DFT results

MoPdP2 [P63/mmc] by DFT-r2SCAN → interband ε2 (3 eV) 16, interband ε2 (5 eV) 11